Computed values

Within r2SCAN, Tl6Si2O7 [R-3] is found to have a ρ of 6.71 g/cm^3 and an atomization energy per atom of 4.44 eV per atom.
Within r2SCAN, LiLu2S4 [Fd-3m] is found to have a ρ of 4.98 g/cm^3, an energy above the convex hull of competing phases of 165 meV per atom, an atomization energy per atom of 5.01 eV per atom and a DOS(EF) of 0.59 per eV per atom.
Within r²SCAN+D4, LuCuSeS [P2_1/m] (spin-paired calculation) is found to have a ρ of 6.98 g/cm^3.
Within r2SCAN, ilmenite-type ZnGeO3 is found to have a ρ of 6.26 g/cm^3, an energy above the convex hull of competing phases of 16 meV per atom and an atomization energy per atom of 4.53 eV per atom.
Within r²SCAN+rVV10, fergusonite YNbO4 is found to have a ρ of 5.58 g/cm^3, an energy above the convex hull of competing phases of -118 meV per atom and an atomization energy per atom of 7.27 eV per atom. Experimentally, it has a density of 5.57 g/cm³ (β-fergusonite, calculated from cell).
Within r2SCAN, Sr2Ca2SnS5 [C2/m] is found to have a ρ of 3.50 g/cm^3, an energy above the convex hull of competing phases of 46 meV per atom and an atomization energy per atom of 4.60 eV per atom.
Within r²SCAN+rVV10, HfZr3OBr4 [R3m] is found to have a ρ of 6.33 g/cm^3, an energy above the convex hull of competing phases of 23 meV per atom, an atomization energy per atom of 5.37 eV per atom and a DOS(EF) of 0.12 per eV per atom.
Mo2PoO8 [P3m1] was studied in r²SCAN+D4, where its ρ equals 5.53 g/cm^3 and its energy above the convex hull of competing phases equals 30 meV per atom.
Within r2SCAN, SrMg3Pd [P4/mbm] is found to have a ρ of 3.57 g/cm^3, an energy above the convex hull of competing phases of 79 meV per atom, an atomization energy per atom of 2.50 eV per atom and a DOS(EF) of 0.54 per eV per atom.
monoclinic La2Ti2O7 was studied in r2SCAN, where its ρ equals 5.76 g/cm^3, its energy above the convex hull of competing phases equals -27 meV per atom and its atomization energy per atom equals 7.01 eV per atom. In the lab, it shows a density of 5.6 g/cm³.
SnF3 [R-3] was studied in r²SCAN+rVV10, where its ρ equals 4.63 g/cm^3, its energy above the convex hull of competing phases equals 37 meV per atom and its atomization energy per atom equals 4.14 eV per atom.
Within PBEsol, CaZrHg6 [Fm-3m] is found to have a ρ of 12.66 g/cm^3 and a DOS(EF) of 0.72 per eV per atom.
Within r2SCAN, Sr2GaSn [Amm2] is found to have a ρ of 4.57 g/cm^3, an energy above the convex hull of competing phases of 32 meV per atom, an atomization energy per atom of 3.10 eV per atom and a DOS(EF) of 0.33 per eV per atom.
Within r2SCAN, SrPtAl2 [Cmcm] is found to have a ρ of 6.26 g/cm^3, an energy above the convex hull of competing phases of -34 meV per atom, an atomization energy per atom of 4.55 eV per atom and a DOS(EF) of 0.45 per eV per atom.
Within r²SCAN+rVV10, SrPb [Cmcm] is found to have a ρ of 6.84 g/cm^3, an energy above the convex hull of competing phases of -62 meV per atom, an atomization energy per atom of 3.24 eV per atom and a DOS(EF) of 0.34 per eV per atom.
Li3Pt3H4 [Pmmm] was studied in PBEsol, where its ρ equals 11.08 g/cm^3 and its DOS(EF) equals 0.17 per eV per atom.